Simulation summary

According to G0W0 with the Bethe-Salpeter equation (from r2SCAN), ZnAl4S7 [Pmn2_1] has an energy of the lowest direct exciton by G0W0 and the Bethe-Salpeter equation of 4.65 eV and a calculated binding energy of the exciton that the optical gap counts of 0.46 eV. At the G0W0 with the Bethe-Salpeter equation (from r2SCAN) level, NaNd(CO3)2 [Pmc2_1] (remark: 4f levels left out) shows an energy of the lowest direct exciton by G0W0 and the Bethe-Salpeter equation of 6.03 eV and a calculated binding energy of the exciton that the optical gap counts of 2.30 eV. At the G0W0 with the Bethe-Salpeter equation (from r2SCAN) level, Ba2MgO3 [Immm] shows an energy of the lowest direct exciton by G0W0 and the Bethe-Salpeter equation of 3.02 eV and a calculated binding energy of the exciton that the optical gap counts of 0.40 eV. According to G0W0 with the Bethe-Salpeter equation (from r2SCAN), alpha-SrGe(PO4)2 has an energy of the lowest direct exciton by G0W0 and the Bethe-Salpeter equation of 7.03 eV and a calculated binding energy of the exciton that the optical gap counts of 1.17 eV.